Calculated properties

TaWB3 (Cmcm)
functional: DFT-PBEsol
density: 13.85 g/cm³
states at Fermi level: 0.28 per eV per atom

SnGeTe2 (No. 160)
functional: r2SCAN+rVV10
density: 5.97 g/cm³
energy above competing phases: 18 meV/atom
cohesive energy: 3.29 eV/atom

Ga4SrAs4 (No. 164)
functional: DFT-r2SCAN
density: 5.18 g/cm³
energy above competing phases: 36 meV/atom
cohesive energy: 3.34 eV/atom

RuTmGe (No. 62)
functional: DFT-r2SCAN
density: 10.51 g/cm³
energy above competing phases: -25 meV/atom
states at Fermi level: 0.79 per eV per atom

ScBC (P63/mmc)
functional: r2SCAN+rVV10
density: 4.22 g/cm³
energy above competing phases: 31 meV/atom
cohesive energy: 6.77 eV/atom
states at Fermi level: 0.11 per eV per atom

ThTe5 (No. 124)
functional: r2SCAN+rVV10
density: 6.76 g/cm³
cohesive energy: 3.72 eV/atom
states at Fermi level: 0.608 per eV per atom

MgBr2 (No. 227)
functional: r2SCAN+rVV10
density: 3.85 g/cm³
energy above competing phases: -928 meV/atom
cohesive energy: 3.30 eV/atom
observed: MgBr2 (P-3m1): density 3720 kg/m³ (298 K), cohesive energy 214 kcal/mol (298 K)

layered perovskite TiYNaO4 (No. 113)
functional: DFT-r2SCAN
density: 4.25 g/cm³
energy above competing phases: 16 meV/atom
cohesive energy: 6.30 eV/atom

half-Heusler CuMgSb
functional: r2SCAN+rVV10
density: 5.95 g/cm³
energy above competing phases: -55 meV/atom
cohesive energy: 3.24 eV/atom
states at Fermi level: 0.11 per eV per atom

Nb3Pb2TlO10 (No. 12)
functional: DFT-r2SCAN
density: 7.71 g/cm³
energy above competing phases: 8 meV/atom
cohesive energy: 5.82 eV/atom

AuCN (No. 183)
functional: rev-vdW-DF2
density: 7.27 g/cm³
energy above competing phases: 393 meV/atom
observed: density 7.14 g/cm³ (hexagonal)

Cu2YNaP2 (No. 164)
functional: DFT-r2SCAN
density: 4.65 g/cm³
energy above competing phases: -17 meV/atom
cohesive energy: 4.15 eV/atom
states at Fermi level: 0.12 per eV per atom